Relaxed structures from a DFT study of these cases:
- an O vacancy with added 2 H near the interface of monoclinic HfO2(001) on amorphous SiO2
- an O vacancy near the interface of monoclinic HfO2(001) on amorphous SiO2

They can include metastable forms and reference structures, such as a clean host or a free molecule. Learned potentials proposed many of the starting structures, and made any amorphous part.

A periodic cell (H2Hf50O177Si39, charge +3, net moment 1 μB), relaxed in r2SCAN:
268
Lattice="11.4649 0 0 0.1224 11.5557 0 0 0 26.6217" pbc="T T T"
O 0.539 4.092 0.032
O 10.493 1.85 0.084
O 2.897 8.655 0.074
O 7.946 8.863 0.104
O 3.452 11.332 0.1
O 1.199 6.745 0.207
O 6.121 4.171 0.289
O 2.783 2.305 0.5
O 9.652 5.304 0.539
O 0.602 9.319 0.495
O 7.459 0.276 0.599
Hf 5.692 11.413 0.62
O 5.493 7.016 0.73
Hf 3.578 6.791 0.885
Hf 10.006 9.03 0.943
Hf 0.783 2.249 1.19
Hf 7.74 4.518 1.203
Hf 9.131 0.805 1.366
Hf 4.701 3.199 1.35
Hf 0.136 5.596 1.55
Hf 2.408 10.105 1.529
O 3.597 4.924 1.748
Hf 6.827 8.027 1.653
O 1.195 0.328 1.781
O 8.296 2.712 1.797
O 5.833 9.755 1.882
O 10.642 7.374 2.005
O 5.462 1.471 2.365
O 10.13 10.713 2.398
O 0.906 3.789 2.527
O 7.748 6.186 2.454
O 3.284 8.365 2.561
O 10.814 1.765 2.733
O 8.615 8.691 2.72
O 6.29 4.05 2.809
O 1.644 6.285 2.845
O 3.825 10.971 2.826
O 3.512 2.857 3.212
O 10.324 5.13 3.233
O 8.131 0.572 3.264
O 1.227 9.741 3.26
O 5.882 7.601 3.482
Hf 0.211 0.01 3.624
Hf 7.132 2.305 3.635
Hf 2.612 4.634 3.662
Hf 9.502 6.982 3.675
Hf 4.83 9.364 3.735
Hf 3.969 1.077 4.006
Hf 10.852 3.368 4.118
Hf 6.316 5.712 4.128
Hf 1.767 7.95 4.095
Hf 8.669 10.326 4.061
O 1.931 0.784 4.439
O 8.845 3.039 4.51
O 4.316 5.403 4.475
O 6.653 10.058 4.46
O 11.225 7.574 4.579
O 5.858 1.331 5.037
O 1.292 3.648 5.097
O 8.216 5.932 5.114
O 10.538 10.558 5.055
O 3.631 8.265 5.157
O 11.136 1.477 5.349
O 6.585 3.806 5.377
O 2.052 6.093 5.43
O 8.945 8.395 5.382
O 4.383 10.727 5.412
O 3.584 2.094 5.891
O 1.358 9.02 5.924
O 8.278 11.341 5.918
O 10.485 4.394 5.962
O 5.955 6.632 6.035
Hf 1.586 1.759 6.258
Hf 8.477 4.059 6.307
Hf 3.927 6.378 6.33
Hf 10.85 8.643 6.315
Hf 6.299 10.989 6.272
Hf 9.906 0.423 6.685
Hf 5.309 2.787 6.666
Hf 0.755 5.082 6.749
Hf 7.719 7.331 6.735
Hf 3.091 9.669 6.733
O 6.74 9.139 7.098
O 2.177 11.489 7.11
O 8.961 2.238 7.157
O 4.362 4.574 7.163
O 11.287 6.877 7.249
O 6.179 1.092 7.667
O 1.631 3.389 7.719
O 10.86 10.295 7.67
O 8.578 5.657 7.777
O 3.984 7.97 7.758
O 0.087 1.299 7.966
O 7.002 3.638 7.987
O 2.411 5.952 8.061
O 9.311 8.209 8.078
O 4.791 10.515 8.075
O 8.757 0.053 8.537
O 4.214 2.464 8.513
O 1.969 9.303 8.523
O 11.129 4.726 8.633
O 6.642 6.999 8.656
Hf 5.691 8.755 8.842
Hf 7.889 1.865 8.862
Hf 3.29 4.258 8.949
Hf 1.066 11.121 8.873
Hf 10.214 6.518 9.046
Hf 4.635 0.694 9.232
Hf 0.138 2.915 9.343
Hf 7.091 5.183 9.401
Hf 2.455 7.572 9.421
Hf 9.361 9.837 9.356
O 2.718 0.168 9.772
O 7.283 9.544 9.845
O 9.621 2.43 9.869
O 5.09 4.877 9.886
O 0.496 7.147 9.94
O 11.219 10.133 10.218
O 6.487 0.743 10.298
O 2.012 3.163 10.313
O 8.926 5.384 10.441
O 4.437 7.898 10.371
O 7.307 3.24 10.516
O 0.457 0.997 10.558
O 2.847 5.637 10.653
O 9.624 7.92 10.805
O 4.275 1.636 11.073
O 2.123 8.853 11.162
O 8.967 10.947 11.184
O 11.242 3.873 11.26
Hf 2.275 1.294 11.502
O 6.697 6.14 11.544
Hf 9.215 3.588 11.574
Hf 7.076 10.58 11.59
Hf 4.722 5.829 11.673
Hf 0.093 8.246 11.741
Hf 6.106 2.213 11.809
Hf 3.919 9.322 11.826
Hf 10.765 11.54 11.863
Hf 1.532 4.618 12.037
Hf 8.493 6.875 12.338
O 2.984 11.084 12.382
O 4.994 3.869 12.524
O 7.456 8.766 12.521
O 1.471 6.876 12.576
O 11.021 9.845 12.733
O 9.63 1.665 12.806
O 2.527 2.916 12.843
O 7.2 0.707 12.886
O 7.606 3.099 13.034
O 4.038 7.691 12.986
O 5.427 10.546 13.001
O 9.344 4.97 13.069
H 2.454 10.752 13.146
O 0.717 0.712 13.173
O 10.512 7.056 13.192
O 3.279 5.396 13.319
H 7.155 8.73 13.44
O 4.769 1.615 13.584
Si 3.964 3.116 13.587
Si 2.712 6.894 13.609
Si 8.244 1.743 13.673
O 0.47 4.761 13.665
Si 10.592 5.567 13.972
Si 5.025 0.075 14.226
O 8.066 6.989 14.306
O 1.575 9.996 14.292
Si 0.767 11.451 14.574
O 2.312 7.535 15.032
O 3.871 11.107 15.018
O 3.81 3.471 15.1
O 10.725 11.138 15.078
O 8.179 1.695 15.28
O 6.145 0.226 15.355
O 10.373 5.357 15.547
Si 1.607 8.909 15.544
O 8.952 9.155 15.467
O 1.511 0.536 15.785
Si 8.25 7.692 15.752
O 11.519 8.744 15.909
Si 10.306 9.839 16.005
Si 6.862 1.383 16.247
Si 2.918 11.226 16.329
O 5.958 2.731 16.388
O 6.783 7.88 16.368
Si 4.587 3.611 16.512
O 4.781 5.198 16.702
O 2.448 9.7 16.685
O 9.085 6.961 16.943
Si 10.28 5.877 17.09
O 3.517 0.426 17.53
O 0.206 6.583 17.507
O 10.162 10.347 17.5
O 3.546 3.058 17.596
O 4.602 7.734 17.625
O 7.177 0.788 17.701
Si 6.116 8.325 17.77
O 6.361 9.91 17.843
Si 4.237 6.17 17.9
O 2.658 6.021 18.093
O 10.019 4.743 18.241
Si 3.117 1.745 18.422
O 1.538 1.68 18.699
Si 1.239 6.402 18.745
Si 7.025 11.089 18.735
O 6.707 7.683 19.145
Si 10.055 10.615 19.089
O 5.045 5.649 19.194
O 10.754 0.399 19.425
O 8.462 10.73 19.403
O 1.356 7.769 19.574
O 4.008 1.76 19.741
Si 10.744 4.416 19.7
O 0.684 5.224 19.697
Si 0.404 1.484 19.852
O 10.758 9.401 19.896
O 5.912 11.362 19.862
O 11.058 2.864 19.956
Si 6.195 6.42 20.027
O 7.44 5.454 20.319
O 1.824 10.165 20.448
Si 0.745 8.946 20.475
Si 4.836 0.784 20.722
O 9.847 4.88 20.962
O 1.185 1.029 21.217
O 5.492 6.808 21.445
O 5.895 1.681 21.532
O 3.682 0.009 21.588
Si 8.368 5.011 21.569
Si 2.198 11.262 21.6
O 5.26 4.176 21.95
O 0.565 8.486 22.024
O 7.79 3.587 22.15
Si 6.289 2.992 22.366
Si 5.053 5.682 22.524
O 8.317 6.175 22.722
O 1.706 10.62 23.029
O 3.554 5.803 23.055
Si 0.752 9.327 23.391
O 5.995 5.816 23.839
O 6.078 2.494 23.906
Si 7.387 6.581 24
O 10.779 9.787 23.958
O 10.14 0.694 24.308
O 1.698 4.718 24.338
O 7.122 8.148 24.259
O 11.254 2.983 24.392
Si 3.222 5.176 24.514
O 8.283 10.415 24.486
O 3.54 1.417 24.574
O 1.346 8.391 24.575
O 10.687 5.493 24.75
Si 9.814 10.762 24.781
Si 4.81 2.433 24.877
O 4.116 3.88 24.93
Si 0.33 4.365 25.036
Si 11.097 1.613 25.179
O 8.117 6.009 25.349
Si 7.282 9.408 25.269
O 1.128 1.074 25.677
O 3.473 6.231 25.664
O 5.944 10.19 25.696
Si 9.673 6.205 25.774
Si 2.764 1.095 25.96
O 10.136 7.714 26.011
Si 1.397 8.223 26.169
O 5.214 1.829 26.359
O 9.977 10.778 26.411

A periodic cell (H2Hf50O177Si39, charge +4), relaxed in r2SCAN:
268
Lattice="11.4649 0 0 0.1224 11.5557 0 0 0 26.6217" pbc="T T T"
O 0.532 4.111 0.021
O 10.483 1.869 0.064
O 2.898 8.675 0.062
O 7.946 8.884 0.092
O 3.444 11.348 0.096
O 1.214 6.762 0.218
O 6.094 4.189 0.277
O 2.77 2.323 0.484
O 0.601 9.337 0.482
O 7.45 0.307 0.565
O 9.654 5.319 0.55
Hf 5.689 11.425 0.578
O 5.511 7.04 0.698
Hf 3.596 6.815 0.851
Hf 10.003 9.053 0.924
Hf 0.771 2.277 1.171
Hf 7.718 4.553 1.179
Hf 9.119 0.833 1.338
Hf 4.677 3.217 1.328
Hf 0.134 5.619 1.542
Hf 2.401 10.124 1.518
Hf 6.824 8.059 1.639
O 3.592 4.963 1.749
O 1.19 0.353 1.773
O 8.281 2.747 1.78
O 5.825 9.788 1.874
O 10.647 7.405 2.005
O 5.451 1.505 2.358
O 7.743 6.218 2.446
O 10.12 10.746 2.382
O 0.898 3.815 2.518
O 3.275 8.388 2.559
O 10.804 1.796 2.718
O 8.61 8.72 2.71
O 6.281 4.087 2.8
O 3.808 10.995 2.829
O 1.621 6.305 2.873
O 8.108 0.598 3.229
O 3.486 2.881 3.184
O 10.316 5.16 3.231
O 1.214 9.765 3.251
O 5.859 7.625 3.459
Hf 0.208 0.04 3.601
Hf 7.125 2.337 3.605
Hf 2.611 4.663 3.652
Hf 9.505 7.012 3.658
Hf 4.823 9.395 3.722
Hf 3.961 1.112 3.985
Hf 8.663 10.365 4.032
Hf 10.847 3.401 4.1
Hf 6.309 5.747 4.112
Hf 1.766 7.982 4.089
O 1.924 0.813 4.441
O 8.838 3.063 4.506
O 4.31 5.422 4.496
O 6.646 10.081 4.459
O 11.226 7.601 4.586
O 5.847 1.372 5.031
O 10.527 10.594 5.037
O 1.279 3.69 5.092
O 8.209 5.964 5.105
O 3.629 8.306 5.168
O 11.13 1.516 5.332
O 6.576 3.856 5.374
O 8.948 8.426 5.377
O 4.379 10.765 5.414
O 2.051 6.139 5.461
O 3.572 2.173 5.856
O 1.358 9.076 5.923
O 8.268 11.419 5.867
O 10.479 4.438 5.954
O 5.952 6.711 6.015
Hf 1.58 1.816 6.236
Hf 6.3 11.049 6.245
Hf 8.476 4.092 6.287
Hf 3.927 6.429 6.328
Hf 10.855 8.678 6.301
Hf 9.899 0.461 6.643
Hf 5.29 2.844 6.645
Hf 7.732 7.358 6.708
Hf 3.091 9.716 6.734
Hf 0.738 5.136 6.752
O 6.805 9.208 7.101
O 2.201 11.548 7.123
O 8.961 2.275 7.162
O 4.396 4.657 7.212
O 11.271 6.931 7.275
O 10.841 10.343 7.649
O 6.16 1.16 7.665
O 1.621 3.453 7.722
O 8.559 5.699 7.769
O 3.979 8.005 7.789
O 0.08 1.347 7.938
O 7.002 3.664 7.977
O 2.394 6.015 8.115
O 9.281 8.24 8.1
O 4.812 10.568 8.068
O 8.682 0.048 8.473
O 4.156 2.514 8.462
O 1.938 9.345 8.53
O 11.086 4.766 8.628
O 6.575 6.989 8.652
Hf 7.884 1.875 8.835
Hf 5.711 8.779 8.76
Hf 1.054 11.178 8.846
Hf 3.3 4.335 8.963
Hf 10.182 6.551 9.064
Hf 4.612 0.768 9.197
Hf 0.123 2.968 9.317
Hf 9.349 9.889 9.32
Hf 7.065 5.177 9.369
Hf 2.411 7.655 9.462
O 2.739 0.141 9.804
O 9.618 2.431 9.85
O 5.112 4.833 9.981
O 0.488 7.161 9.966
O 7.213 9.498 9.972
O 11.182 10.207 10.166
O 6.392 0.636 10.347
O 2.001 3.259 10.318
O 8.839 5.362 10.438
O 4.407 8.562 10.395
O 0.469 1.056 10.512
O 7.278 3.18 10.502
O 2.941 5.76 10.708
O 9.628 7.852 10.825
O 4.255 1.781 11.003
O 8.967 11.075 11.096
O 11.218 3.901 11.241
O 1.969 8.855 11.262
Hf 2.274 1.36 11.438
Hf 9.193 3.575 11.553
O 6.625 6.292 11.65
Hf 7.211 10.5 11.695
Hf 10.656 0.013 11.813
Hf 6.106 2.138 11.807
Hf 4.742 5.682 11.819
Hf 11.477 8.185 11.818
Hf 3.68 9.322 12.04
Hf 1.503 4.625 12.057
Hf 8.447 6.857 12.427
O 3.077 11.245 12.421
O 5.021 3.808 12.624
O 1.429 6.783 12.617
O 10.925 9.851 12.686
O 9.643 1.669 12.805
O 7.968 8.938 12.773
O 7.224 0.668 12.937
O 2.519 2.881 12.853
O 5.465 10.487 12.945
O 7.603 3.071 13.017
O 9.334 4.959 13.049
O 3.958 7.588 13.002
O 0.713 0.616 13.122
O 10.497 7.038 13.304
O 3.235 5.288 13.39
H 2.995 11.276 13.393
O 4.781 1.537 13.559
Si 3.948 3.029 13.625
Si 8.265 1.742 13.687
O 0.425 4.679 13.674
Si 2.662 6.78 13.667
H 8.27 9.121 13.694
Si 10.564 5.509 14.011
Si 5.114 0.012 14.202
O 1.581 9.794 14.22
O 8.03 6.837 14.372
Si 0.776 11.268 14.47
O 3.909 11.009 14.92
O 10.746 11.014 15.05
O 3.783 3.329 15.144
O 2.282 7.393 15.1
O 8.185 1.68 15.293
O 6.168 0.175 15.378
O 8.964 9.039 15.382
O 1.541 0.396 15.649
O 10.335 5.264 15.576
Si 1.606 8.8 15.556
Si 8.233 7.592 15.785
O 11.528 8.67 15.966
Si 10.299 9.746 15.994
Si 6.878 1.35 16.273
Si 2.946 11.146 16.255
O 5.963 2.688 16.401
O 6.787 7.837 16.402
Si 4.582 3.554 16.537
O 2.497 9.624 16.633
O 4.754 5.149 16.674
O 9.11 6.92 16.973
Si 10.281 5.803 17.12
O 3.533 0.403 17.421
O 0.231 6.478 17.505
O 10.055 10.257 17.469
O 3.558 3.024 17.642
O 4.6 7.685 17.636
O 7.182 0.747 17.722
Si 6.105 8.296 17.793
O 6.34 9.883 17.84
Si 4.252 6.115 17.903
O 2.681 5.952 18.135
O 10.001 4.686 18.274
Si 3.108 1.67 18.388
O 1.527 1.583 18.637
Si 1.248 6.318 18.764
Si 7.02 11.041 18.753
Si 10.033 10.541 19.067
O 5.112 5.589 19.16
O 6.714 7.669 19.161
O 10.754 0.321 19.358
O 8.452 10.671 19.42
O 1.341 7.692 19.583
O 3.977 1.637 19.715
Si 10.745 4.341 19.721
O 0.689 5.14 19.711
Si 0.398 1.403 19.804
O 11.054 2.782 19.927
O 10.757 9.332 19.856
O 5.918 11.298 19.89
Si 6.223 6.386 20.025
O 7.48 5.444 20.33
O 1.825 10.09 20.438
Si 0.733 8.882 20.468
Si 4.822 0.716 20.731
O 9.864 4.799 20.996
O 1.183 0.96 21.167
O 5.491 6.779 21.424
O 5.858 1.655 21.522
Si 8.382 4.966 21.587
Si 2.191 11.2 21.581
O 3.798 11.498 21.602
O 5.253 4.159 21.939
O 0.528 8.449 22.021
O 7.776 3.544 22.142
Si 6.271 2.964 22.351
Si 5.051 5.665 22.511
O 8.33 6.123 22.75
O 3.551 5.798 23.034
O 1.685 10.584 23.015
Si 0.726 9.299 23.381
O 5.987 5.806 23.831
O 6.06 2.479 23.895
Si 7.384 6.558 24.005
O 10.762 9.775 23.954
O 10.14 0.697 24.287
O 1.682 4.751 24.328
O 7.137 8.133 24.252
O 11.257 2.992 24.377
Si 3.212 5.183 24.494
O 8.272 10.423 24.468
O 3.523 1.417 24.561
O 1.328 8.373 24.57
O 10.665 5.497 24.747
Si 9.805 10.77 24.762
Si 4.791 2.435 24.86
O 4.095 3.881 24.917
Si 0.319 4.377 25.023
Si 11.091 1.62 25.159
Si 7.281 9.405 25.247
O 8.098 6.001 25.377
O 3.478 6.24 25.643
O 1.115 1.079 25.673
O 5.939 10.183 25.677
Si 9.662 6.21 25.779
Si 2.75 1.105 25.949
O 10.13 7.717 26.014
Si 1.396 8.235 26.163
O 5.196 1.84 26.346
O 9.967 10.795 26.395

A periodic cell (H2Hf50O177Si39, charge +2), relaxed in r2SCAN:
268
Lattice="11.4649 0 0 0.1224 11.5557 0 0 0 26.6217" pbc="T T T"
O 0.541 4.079 0.047
O 10.497 1.835 0.099
O 2.895 8.642 0.086
O 7.947 8.843 0.115
O 3.456 11.32 0.102
O 1.193 6.731 0.212
O 6.137 4.16 0.304
O 2.787 2.294 0.512
O 9.651 5.293 0.541
O 0.601 9.306 0.508
O 7.461 0.259 0.612
O 5.484 7.008 0.744
Hf 5.691 11.401 0.654
Hf 3.571 6.779 0.916
Hf 10.006 9.015 0.964
Hf 0.786 2.235 1.21
Hf 7.753 4.497 1.229
Hf 9.131 0.789 1.387
Hf 4.715 3.188 1.373
Hf 2.412 10.093 1.542
Hf 0.137 5.583 1.57
Hf 6.83 8.002 1.671
O 1.198 0.314 1.786
O 8.305 2.692 1.81
O 3.608 4.907 1.759
O 5.849 9.737 1.895
O 10.64 7.357 2.013
O 5.47 1.452 2.371
O 10.133 10.694 2.405
O 0.912 3.774 2.542
O 7.752 6.168 2.468
O 3.29 8.351 2.569
O 10.818 1.749 2.744
O 8.618 8.672 2.731
O 6.296 4.029 2.825
O 1.659 6.27 2.843
O 3.842 10.959 2.813
O 3.528 2.846 3.229
O 10.327 5.114 3.24
O 8.136 0.555 3.278
O 1.237 9.729 3.268
O 5.886 7.581 3.495
Hf 0.338 11.552 3.641
Hf 7.139 2.291 3.665
Hf 2.621 4.62 3.684
Hf 9.499 6.967 3.701
Hf 4.836 9.348 3.746
Hf 3.976 1.057 4.022
Hf 10.858 3.354 4.139
Hf 1.772 7.934 4.112
Hf 8.672 10.307 4.082
Hf 6.321 5.693 4.158
O 1.937 0.771 4.436
O 8.852 3.03 4.517
O 4.322 5.388 4.488
O 6.659 10.028 4.472
O 11.228 7.556 4.582
O 5.863 1.315 5.044
O 1.304 3.632 5.107
O 8.219 5.924 5.129
O 10.545 10.545 5.058
O 3.641 8.244 5.164
O 11.146 1.464 5.351
O 6.593 3.784 5.392
O 2.06 6.076 5.432
O 8.949 8.383 5.394
O 4.384 10.713 5.393
O 3.591 2.06 5.91
O 1.363 8.994 5.922
O 8.281 11.321 5.924
O 10.494 4.382 5.97
O 5.958 6.608 6.059
Hf 1.593 1.735 6.275
Hf 8.479 4.056 6.328
Hf 10.854 8.622 6.332
Hf 6.297 10.957 6.294
Hf 3.931 6.359 6.362
Hf 9.907 0.413 6.695
Hf 5.317 2.752 6.696
Hf 3.104 9.645 6.739
Hf 0.771 5.061 6.766
Hf 7.702 7.343 6.781
O 6.744 9.137 7.133
O 2.169 11.46 7.095
O 8.972 2.234 7.154
O 4.365 4.537 7.161
O 11.31 6.856 7.252
O 6.2 1.056 7.673
O 1.643 3.359 7.727
O 10.871 10.282 7.665
O 8.58 5.648 7.792
O 3.991 7.956 7.772
O 0.096 1.284 7.967
O 7.011 3.626 7.996
O 4.784 10.502 8.02
O 2.431 5.918 8.056
O 9.347 8.191 8.071
O 8.788 0.06 8.529
O 4.253 2.425 8.55
O 1.971 9.281 8.509
O 11.142 4.706 8.639
O 6.662 7.015 8.697
Hf 7.898 1.863 8.875
Hf 5.671 8.792 8.947
Hf 1.077 11.098 8.875
Hf 3.31 4.213 8.96
Hf 10.23 6.506 9.055
Hf 4.666 0.609 9.266
Hf 0.147 2.891 9.354
Hf 7.098 5.192 9.417
Hf 2.474 7.55 9.423
Hf 9.378 9.835 9.353
O 2.708 0.178 9.754
O 7.373 9.502 9.805
O 9.63 2.427 9.875
O 5.099 4.866 9.874
O 0.511 7.119 9.941
O 11.248 10.1 10.226
O 6.538 0.775 10.282
O 2.021 3.126 10.32
O 4.43 7.762 10.374
O 7.327 3.253 10.528
O 8.949 5.384 10.454
O 0.449 0.977 10.559
O 2.835 5.585 10.646
O 9.651 7.906 10.799
O 4.29 1.582 11.101
O 2.159 8.848 11.119
O 8.963 10.947 11.151
O 11.255 3.854 11.272
Hf 2.279 1.268 11.501
O 6.714 6.117 11.539
Hf 7.018 10.553 11.533
Hf 9.223 3.58 11.585
Hf 4.721 5.858 11.646
Hf 0.127 8.254 11.72
Hf 6.114 2.21 11.803
Hf 3.983 9.347 11.783
Hf 10.745 11.518 11.852
Hf 1.55 4.598 12.04
Hf 8.511 6.874 12.318
O 2.985 11.059 12.381
O 4.997 3.855 12.511
O 7.459 8.753 12.488
O 1.492 6.893 12.571
O 11.021 9.833 12.739
O 9.629 1.643 12.809
O 2.536 2.897 12.849
O 7.186 0.685 12.877
O 7.613 3.082 13.043
O 4.085 7.683 12.961
O 5.428 10.521 13.021
O 9.354 4.964 13.077
H 2.441 10.7 13.123
O 0.714 0.706 13.169
O 10.525 7.054 13.183
O 3.292 5.399 13.303
H 7.143 8.722 13.402
O 4.783 1.607 13.604
Si 3.98 3.104 13.576
Si 2.75 6.909 13.582
Si 8.236 1.711 13.661
O 0.489 4.77 13.67
Si 10.607 5.572 13.963
Si 5.033 0.061 14.226
O 8.073 6.989 14.299
O 1.578 9.996 14.29
Si 0.769 11.448 14.565
O 2.348 7.542 15.016
O 3.875 11.106 15.026
O 3.828 3.482 15.088
O 10.733 11.127 15.09
O 8.179 1.669 15.274
O 6.143 0.203 15.371
O 10.388 5.362 15.543
Si 1.619 8.899 15.528
O 8.956 9.148 15.481
Si 8.249 7.683 15.742
O 1.509 0.533 15.784
O 11.53 8.72 15.894
Si 10.321 9.819 16.002
Si 6.866 1.366 16.242
Si 2.913 11.218 16.323
O 5.964 2.716 16.395
O 6.784 7.871 16.37
Si 4.594 3.599 16.502
O 4.79 5.184 16.718
O 2.442 9.693 16.682
O 9.075 6.946 16.943
Si 10.277 5.871 17.083
O 3.503 0.408 17.541
O 0.193 6.586 17.523
O 10.19 10.313 17.506
O 3.546 3.044 17.582
O 4.6 7.723 17.628
O 7.185 0.779 17.702
Si 6.115 8.314 17.769
Si 4.231 6.16 17.902
O 6.358 9.898 17.853
O 2.65 6.013 18.09
O 10.02 4.73 18.232
Si 3.116 1.737 18.415
O 1.538 1.688 18.704
Si 1.234 6.393 18.749
Si 7.031 11.08 18.733
O 6.699 7.671 19.149
Si 10.064 10.598 19.087
O 5.023 5.646 19.21
O 10.76 0.386 19.422
O 8.47 10.716 19.396
O 1.358 7.752 19.592
O 4.01 1.756 19.735
Si 10.738 4.404 19.693
O 0.681 5.208 19.696
Si 0.402 1.476 19.852
O 10.761 9.392 19.914
O 5.923 11.362 19.866
O 11.047 2.852 19.959
Si 6.181 6.413 20.034
O 7.424 5.442 20.319
Si 0.748 8.933 20.488
O 1.828 10.152 20.454
Si 4.838 0.782 20.718
O 9.836 4.874 20.951
O 1.184 1.019 21.216
O 5.89 1.682 21.533
O 5.486 6.804 21.455
O 3.684 0.005 21.583
Si 8.36 5.008 21.567
Si 2.2 11.254 21.602
O 5.253 4.173 21.964
O 0.573 8.477 22.037
O 7.785 3.585 22.155
Si 6.284 2.989 22.376
Si 5.051 5.68 22.539
O 8.314 6.18 22.711
O 1.711 10.614 23.032
O 3.555 5.803 23.076
Si 0.755 9.322 23.404
O 6.003 5.813 23.844
O 6.08 2.482 23.913
Si 7.394 6.583 24
O 10.78 9.784 23.958
O 10.141 0.684 24.323
O 7.12 8.148 24.264
O 11.252 2.973 24.408
O 1.708 4.692 24.353
Si 3.226 5.167 24.537
O 8.284 10.404 24.499
O 3.543 1.415 24.586
O 1.348 8.389 24.587
O 10.701 5.486 24.759
Si 9.815 10.751 24.796
Si 4.817 2.425 24.894
O 4.133 3.877 24.938
Si 0.336 4.352 25.054
Si 11.099 1.601 25.196
O 8.132 6.006 25.336
Si 7.281 9.4 25.288
O 1.133 1.062 25.681
O 3.468 6.221 25.685
O 5.945 10.183 25.714
Si 9.682 6.199 25.781
Si 2.768 1.086 25.973
O 10.142 7.708 26.015
Si 1.395 8.211 26.184
O 5.221 1.822 26.371
O 9.981 10.761 26.422
